First-principles data

1. defect-free single crystal of CsCl-type RhAl, T = 0 K, pulled ⊥ (111), fixed transverse lattice, no shear, minimal cell (no slip possible), σ > 0 in tension: RPBE normal stress σ at a strain of 18% 24.4 GPa, normal stress σ at a strain of 21% 25.1 GPa, normal stress σ at a strain of 24% 25.5 GPa, normal stress σ at a strain of 27% 25.5 GPa, normal stress σ at a strain of 27.75% 25.5 GPa, normal stress σ at a strain of 28.5% 25.4 GPa
2. clean Σ9 (221)[1-10] symmetric tilt boundary of fcc Au, 0 K tensile test normal to the GB at fixed cross section, bicrystal model with 76 sites, 5.8 Å smallest width and 13 Å GB spacing, plane waves up to 450 eV, elongation relative to the clean bicrystal, tension positive: DFT (PBEsol) (remark: not fully relaxed) normal stress σ at a strain of 18% 9.1 GPa
3. symmetric [1-210]-tilt grain boundary on (10-15) in hcp Ru, 0 K tensile test normal to the GB at fixed cross section, bicrystal model with 60 sites, 2.7 Å smallest width and 12 Å GB spacing, plane waves up to 450 eV, elongation relative to the clean bicrystal, tension positive: RPBE (remark: not fully relaxed) normal stress σ at a strain of 9.75% 16.4 GPa, normal stress σ at a strain of 10.5% 16.1 GPa, normal stress σ at a strain of 12% 16.5 GPa, normal stress σ at a strain of 15% 13.2 GPa, normal stress σ at a strain of 18% 15.8 GPa
4. interstitial B at the Σ5 (310)[001] symmetric tilt grain boundary in CsCl-type NiAl, 0.52 nm² of GB area per B atom, stretched perpendicular to the GB plane at 0 K, in-plane lattice parameters fixed, bicrystal of 112 sites, 5.7 Å minimum width, GBs 13 Å apart, strain measured from the undoped bicrystal length, tension taken as positive: DFT (r2SCAN) normal stress σ at a strain of 0% -2.1 GPa, normal stress σ at a strain of 3% 4.9 GPa, normal stress σ at a strain of 6% 10.4 GPa, normal stress σ at a strain of 9% 15.1 GPa, normal stress σ at a strain of 12% 18.8 GPa, normal stress σ at a strain of 15% 21.5 GPa
5. substitutional Bi at the Σ9 (221)[1-10] symmetric tilt grain boundary of fcc Al, 0.48 nm² of GB area per Bi atom, stretched perpendicular to the GB plane at 0 K, in-plane lattice parameters fixed, bicrystal of 80 sites, 5.6 Å minimum width, GBs 14 Å apart, strain measured from the undoped bicrystal length, tension taken as positive: DFT (r2SCAN) (remark: a rearranged structure's, as it has already given way in part) normal stress σ at a strain of 6% 2.8 GPa, normal stress σ at a strain of 9% 5.5 GPa, normal stress σ at a strain of 12% 5.6 GPa, normal stress σ at a strain of 15% 6.4 GPa, normal stress σ at a strain of 18% 5.8 GPa, normal stress σ at a strain of 21% 5.6 GPa
6. substitutional magnesium impurity at the Σ5 (310)[001] symmetric tilt grain boundary in face-centered cubic copper, 0.20 nm² of GB area per Mg atom, stretched perpendicular to the GB plane at 0 K, in-plane lattice parameters fixed, bicrystal of 40 sites, 3.6 Å minimum width, GBs 12 Å apart, strain measured from the undoped bicrystal length, tension taken as positive: DFT (PBEsol) (remark: not fully relaxed) normal stress σ at a strain of 21% 11.3 GPa, normal stress σ at a strain of 24% 11.4 GPa, normal stress σ at a strain of 27% 11.1 GPa
7. (103)[010] symmetric tilt grain boundary in C11b MoSi2, 0 K tensile test normal to the GB at fixed cross section, bicrystal model with 36 sites, 3.2 Å smallest width and 12 Å GB spacing, plane waves up to 450 eV, elongation relative to the clean bicrystal, tension positive: RPBE (remark: not fully relaxed) normal stress σ at a strain of 15% 19.2 GPa
8. fcc Ir, Σ5 (210)[001] symmetric tilt GB, 0 K tensile test normal to the GB at fixed cross section, bicrystal model with 30 sites, 3.9 Å smallest width and 13 Å GB spacing, plane waves up to 450 eV, elongation relative to the clean bicrystal, tension positive: RPBE (remark: a rearranged structure's, as it has already given way in part) normal stress σ at a strain of 12% 17.5 GPa, normal stress σ at a strain of 15% 23.7 GPa, normal stress σ at a strain of 18% 27.5 GPa
9. the Σ3 (111)[1-10] symmetric tilt grain boundary in L12 Al3Sc, pulled along its normal at 0 K with the lateral lattice held, 40-site bicrystal 5.8 Å across at its narrowest with boundaries 12 Å apart, 450 eV cutoff, strain counted from the clean bicrystal's length, tension positive: DFT (r2SCAN) normal stress σ at a strain of 0% 0.2 GPa, normal stress σ at a strain of 3% 5.4 GPa, normal stress σ at a strain of 6% 9.2 GPa, normal stress σ at a strain of 9% 12.0 GPa, normal stress σ at a strain of 12% 13.8 GPa, normal stress σ at a strain of 15% 14.5 GPa